When the reaction BuPO3H2 → O2P(OH)Bu* + H* (by O-H scission; BuPO3H2 = butylphosphonic acid) on amorphous WO₃ surface bearing 4.1 OH groups per square nanometer, a model of the native oxide on W metal (cell footprint 1.46 nm²) is calculated with optB88-vdW//r2SCAN+rVV10 (remark: not checked against measurements; one patch of a glass that a learned potential made; the product is barely a minimum), the reaction energy (from the separated reactants to the adsorbed products) is -1.27 eV.
When formation of cyclo[CH₂CH₂CH₂CH₂CHCH]* and H* from cyclo[CH₂CH₂CH₂CH₂CH₂CH]* on the Ni(111) facet is calculated with RPBE//rev-vdW-DF2 (remark: not checked against measurements), the reaction energy (each species adsorbed separately) is -0.11 eV.
We ran rev-vdW-DF2 on RhHCl₂* + H* -> RhCl₂* + H₂* on Rh (111) (remark: this method puts whole depositions too far uphill) and found that its reaction energy (each species adsorbed separately) is 0.43 eV.
We ran r2SCAN+rVV10//rev-vdW-DF2 on the conversion of surface-bound cyclopentadienyl into surface-bound cyclo[CCHCHCHCH] and an adsorbed hydrogen atom on the Co/Si-terminated (100) face of CoSi (remark: not checked against measurements; the slab's lower magnetic state isn't used) and found that its reaction energy (each species adsorbed separately) is 0.24 eV.
We ran RPBE//rev-vdW-DF2 on the reaction Ru(chd)* → Ru* + chd* on Ru/Si-terminated CsCl-type RuSi(110) (chd: 1,3-cyclohexadiene) (remark: this method puts whole depositions too far uphill) and found that its reaction energy (each species adsorbed separately) is 1.47 eV.
When Hf(HI)NI₂* formation from Hf(NH)I₃* on Hf/N-terminated HfN(100) is calculated with rev-vdW-DF2 (remark: this method puts whole depositions too far uphill; the program warned about an electronic state), the reaction energy (each species adsorbed separately) is 3.03 eV.
We ran rev-vdW-DF2 on the reaction Al(CH3CH(CH2)CH3)(N(CH3)2)* → Al(CH3CH(CH2)CH3)* + N(CH3)2* on Al-terminated γ-TiAl(110) (remark: this method puts whole depositions too far uphill) and found that its reaction energy (each species adsorbed separately) is 0.21 eV.
When the reaction Al(CH3O)I2* → Al(CH3O)I* + I* on Al-terminated Al3Ta(110) is calculated with RPBE//rev-vdW-DF2 (remark: this method puts whole depositions too far uphill), the reaction energy (each species adsorbed separately) is 0.31 eV.
We ran r2SCAN+rVV10 on the reaction Ta(NMe2)5 → C10H29N5Ta* + H* (by C-H scission; Ta(NMe2)5 = pentakis(dimethylamido)tantalum) at a full inhibitor layer of (dimethylamino)trimethylsilane (bound by SiMe3(NMe2) → SiC5H14N* + ½ H2; 1.9 per nm²) on clean Ru(0001) (cell footprint 1.57 nm²) (remark: not checked against measurements; the inhibitors move aside, over an unknown barrier) and found that its reaction energy (from the separated reactants to the adsorbed products) is 0.00 eV.
We ran rev-vdW-DF2 on the reaction Ta(NH2)Cp(CO)* → TaCp(NH)(CO)* + H* on N-terminated ε-TaN(10-11) (remark: this method puts whole depositions too far uphill) and found that its reaction energy (each species adsorbed separately) is -0.73 eV.
When the reaction Ni(dmap)2* → Ni(CH3N(CH3)CH2C(CH3)O)(dmap)* + H* on Ni-terminated δ-Ni2Si(100) (axes b < a < c) (dmap: 1-dimethylamino-2-propoxide) is calculated with rev-vdW-DF2 (remark: this method puts whole depositions too far uphill), the reaction energy (each species adsorbed separately) is -0.62 eV.
When AlH₂I* → AlHI* + H* on Al/Rh-terminated RhAl(110) is calculated with RPBE//rev-vdW-DF2 (remark: this method puts whole depositions too far uphill; a bond is so stretched that an adsorbate may be little more than its pieces), the reaction energy (each species adsorbed separately) is -0.16 eV.
We ran RPBE//rev-vdW-DF2 on H–I bond scission of HI* to H* + I* over the Al/Sc termination of Al₃Sc(111) (remark: not checked against measurements) and found that its reaction energy (each species adsorbed separately) is -1.68 eV.
When the dissociation of adsorbed CH₂CF₂ into adsorbed CHCF₂ and H on Ir(111) is calculated with rev-vdW-DF2 (remark: not checked against measurements), the reaction energy (each species adsorbed separately) is -0.15 eV.
When the reaction Si-C + HF → Si-F + H-C of one molecule with one Si-C bond in amorphous SiOCN with 11 at.% H (Si₄₀O₄₀N₁₈C₁₀H₁₄ model) (one typical scissile bond of 1.86 Å, first coordination shell of the attacked Si: 2 O, 1 N, 1 C, of the leaving C: 2 H, 2 Si at 109°, 110° and 112° from the bond) is calculated with rev-vdW-DF2 on r2SCAN+rVV10 geometries (remark: the same calculation in r2SCAN+rVV10 missed its lab check on reaction energies; the glass is a bond-switching model), the reaction energy (from the free gas and the empty glass, negative if favourable) is -0.56 eV.
When HCO* dissociation to CO* and H* on the Mo/N termination of β-Mo₂N(001) is calculated with rev-vdW-DF2 (remark: not checked against measurements), the reaction energy (each species adsorbed separately) is -0.16 eV.